First-principles data

clean (0001) surface of ruthenium, reaction Ru(EtCp)2 → C14H17Ru* + H* (by C-H scission; Ru(EtCp)2 = bis(ethylcyclopentadienyl)ruthenium) at a full inhibitor layer of trimethoxy(propyl)silane (bound by Si(nPr)(OMe)3 → SiC6H15O3* + ½ H2; 1.9 per nm²), A = 1.57 nm² per cell; optB88-vdW//r²SCAN+rVV10 (remark: not checked against measurements; an unconfirmed saddle); TS energy relative to separated reactants 1.27 eV; activation barrier from the adsorbed state 2.35 eV; inhibitor-induced shift in transition-state energy (inhibited minus uninhibited surface, each at its best site) 2.94 eV
gaseous CoCp(CO)⁻, anion of: carbonyl(cyclopentadienyl)cobalt; ωB97M-V//ωB97X-D3(BJ) (remark: spin-contaminated); spin multiplicity of the lowest electronic state 2
slab model of the orthorhombic Pbcn ZrO2 (101) surface (free-standing, 8 cation layers), indexing cell 5.0 Å × 5.6 Å × 5.2 Å, H2O uptake of 2 per 41 Å² per side; r²SCAN+rVV10 (remark: not checked against measurements; the Pbcn crystal isn't quite a minimum; it may have no barrier to the lower form; only metastable); mean cation Bader charge QB in cation layer 1 from the surface, averaged over the upper and lower faces 2.66 e; mean cation Bader charge QB in cation layer 2 from the surface, averaged over the upper and lower faces 2.70 e; mean cation Bader charge QB in cation layer 3 from the surface, averaged over the upper and lower faces 2.68 e; mean cation Bader charge QB in cation layer 4 from the surface, averaged over the upper and lower faces 2.68 e
the Σ83 (119)[1-10] symmetric tilt grain boundary in fcc Ir; RPBE (remark: the same calculation in r2SCAN missed its lab check); grain boundary energy per unit area 1.599 J m-2
pristine TiN(100), dicarbonyl(methylcyclopentadienyl)(nitrosyl)molybdenum adsorbed on a full inhibitor layer of bis(dimethylamino)dimethylsilane (bound by SiMe2(NMe2)2 → SiC4H12N* + C2H6N*; 1.1 per nm²), less one molecule per cell,, A = 1.78 nm² per cell; transition-state theory on r²SCAN+rVV10 (remark: not checked against measurements; its electronic state is in doubt; with estimated vibrations); Arrhenius activation energy of molecular desorption at 250 °C 3.10 eV; log10 of the prefactor of molecular desorption in s⁻¹ at 250 °C 20.5; common logarithm of k_des in s⁻¹ for the molecularly adsorbed species leaving intact at 150 °C -16.4; common logarithm of k_des in s⁻¹ for the molecularly adsorbed species leaving intact at 250 °C -9.3; common logarithm of k_des in s⁻¹ for the molecularly adsorbed species leaving intact at 350 °C -4.6
amorphous Al2O3 with 7.2 OH per 100 Å² of surface, reaction Mo(CO)6 → Mo(CO)5* + CO at a full inhibitor layer of hexafluoroacetylacetone (enol) (bound by Hhfac + OH* → C5HO2F6* + H2O; 2.7 per nm²), less one molecule per cell,, A = 1.11 nm² per cell; HSE06-D3(BJ)//r²SCAN+rVV10 (remark: not checked against measurements; an unconfirmed saddle; one patch of a glass that a learned potential made; the slab has a lower form); TS energy relative to separated reactants 1.62 eV; activation barrier from the adsorbed state 2.01 eV
wurtzite AlN with In on 12.5% of the cation sites and Gd on 12.5% of the cation sites, stress-free, one quasi-random Al36In6Gd6N48 cell; r²SCAN+rVV10 (remark: this method missed its lab check); electromechanical coupling factor kt² 7.7 %
the reaction SiClF2* → SiF2* + Cl* on Ni-terminated δ-Ni2Si(100) (axes b < a < c); r²SCAN+rVV10//rev-vdW-DF2 (remark: the same calculation in rev-vdW-DF2 missed its lab check); activation barrier relative to the adsorbed reactant 0.44 eV
CH2F2/Rh(111), clean surface, intact molecule, surface coverage 1.01 nm^-2; rev-vdW-DF2 (remark: the same calculation in r2SCAN+rVV10 missed its lab check); E_ads (negative for stable adsorption) -0.22 eV
the second transition state in the aqueous cleavage of the Si-O bond of Si(OH)2F-OSi(OH)3 (a cluster model of SiO2) by H2SO4, 3 further explicit waters, etchant at 1 mol/L, its parts already together, associative path; at this point: H transfer; B3LYP-D4/C-PCM; Si–O(leaving group) distance 1.916 Å; imaginary frequency (absolute value) 575 1/cm
wurtzite AlN, tantalum incorporated on the aluminum sublattice (TaAl), uncharged, 2 unpaired e⁻; HSE06; distance between Ta and its 3 nearest N neighbours 2.03 Å; Ta–N bond-stretching force constant (3 nearest N neighbours) 15.6 eV/Å²; 4th shortest Ta–N interatomic distance 2.22 Å; Ta–N stretching force constant for the 4th nearest N atom 7.1 eV/Å²
a-In-Ga-O (cation ratio In:Ga = 1:5), O atom (bonded to 3 Ga at 1.84 to 2.03 Å), defect-free quenched configuration #1; LAK on r²SCAN geometries (remark: such values missed their lab check; a learned potential made the glass); C_Q (e²qQ/h) of ¹⁷O 3.29 MHz